PBEsol on r²SCAN geometries gives an added W atom in organosilicate glass (SiCOH), methyl-to-silicon ratio 2:3 (charge state q = +1, electron chemical potential at midgap, average over the cells' most stable sites) (remark: not checked against measurements; the glass is a bond-switching model) an E$_{sol}$ vs. bulk W of 5.97 eV and a dissolution energy with respect to a free W atom of -3.17 eV.

PBEsol on r²SCAN geometries gives substitutional vanadium on the silicon site in TiSi (titanium monosilicide) (Pnma, no. 62) (rich limits from the elemental reference phases or the onset of spontaneous vacancy formation, neglecting secondary compound phases) (remark: not checked against measurements) a heat of solution of bulk vanadium at the Ti-rich limit of 1.01 eV and a heat of solution of bulk vanadium at the Si-rich limit of 2.72 eV.

r²SCAN predicts that an extra Re atom in amorphous Pd80Si20 (relaxed from the largest voids, mean over sites) (remark: not checked against measurements; a learned potential made the glass) has an E$_{sol}$ vs. bulk Re of 2.19 eV and an E$_{sol}$(TS) of the lowest-barrier hop, ref. bulk Re of 3.16 eV.

RPBE on r²SCAN geometries gives an extra In atom in amorphous Hf41Si11N48 (relaxed from the largest voids, mean over sites) (remark: not checked against measurements; a learned potential made the glass) an E$_{sol}$ vs. bulk In of 1.62 eV.

RPBE on rescaled r²SCAN geometries gives Cl trapped at a vacancy of Ta in Ta2AlC (P63/mmc) (Cl next to 3 Al and 1 Ta, including the vacancy's formation, Cl taken from Cl2 gas, removed Ta referred to the pure element) (remark: not checked against measurements) an E$_{sol}$ (no ZPE) of 4.00 eV and a solution energy with zero-point vibrational energy (ZPVE) evaluated at the r2SCAN level of 4.03 eV.

r²SCAN+rVV10 on r²SCAN geometries gives densified glassy SiO$_{2}$ with a single Mo interstitial (charge state q = +3, electron chemical potential at midgap, average over the cells' most stable sites) (remark: not checked against measurements; the glass is a bond-switching model) an E$_{sol}$ vs. bulk Mo of 6.31 eV and a dissolution energy with respect to a free Mo atom of 0.33 eV.

r²SCAN gives a single interstitial In atom in a-TaC (initial guess: largest voids, structure relaxed, mean across sites) (remark: not checked against measurements; a learned potential made the glass; the glass settled further at some sites) an E$_{sol}$ vs. bulk In of 1.18 eV.

PBEsol on r²SCAN geometries predicts that substitutional zirconium on the niobium site in NbAl$_{3}$ (niobium trialuminide) (I4/mmm, no. 139) (rich limits from the elemental reference phases or the onset of spontaneous vacancy formation, neglecting secondary compound phases) (remark: not checked against measurements) has a heat of solution of bulk zirconium at the Nb-rich limit of -0.04 eV and a heat of solution of bulk zirconium at the Al-rich limit of -1.73 eV.

optB86b-vdW on r²SCAN geometries predicts that Os on Si's site in TiSi2 (Cmcm) (the lowest of the inequivalent sites) (remark: not checked against measurements) has a heat of solution of osmium (references: bulk Os and bulk Si) of 0.62 eV.

PBEsol on rescaled r²SCAN geometries gives I bound to the Os vacancy in OsAl (Pm$\bar{3}$m, no. 221) (8 Al and 6 Os around I, counting Os vacancy formation relative to pure Os, I supplied by HI with loss of H$_{2}$) (remark: not checked against measurements) an E$_{sol}$ (no ZPE) of 3.89 eV and a solution energy with zero-point vibrational energy (ZPVE) evaluated at the r2SCAN level of 3.90 eV.

HSE06 on r²SCAN geometries predicts that a single interstitial Li atom in a-HfSiO$_{4}$ (charge state q = +1, electron chemical potential at midgap, average over the cells' most stable sites) (remark: not checked against measurements; a learned potential made the glass; the glass settled further in some cells) has a dissolution energy with respect to a free Li atom of -4.46 eV.

PBE0-D3(BJ) on r²SCAN+rVV10 geometries predicts that one He atom in Si-rich a-SiN:H with 13 at.% H (Si$_{52}$N$_{56}$H$_{16}$ model) (guest in the most stable position of one cell, its centre 2.48 Å from the nearest atom of the empty glass, nearest guest–host pair He–H at 2.51 Å) (remark: not checked against measurements; the glass is a bond-switching model) has an incorporation energy E$_{inc}$ (free-gas reference, negative means bound) of -0.04 eV.